Calculated properties

* (100) dicesium trisulfide surface [Cmc2$_1$], 11.4 Å film: GGA-PBE theoretical E$_g$ 1.54 eV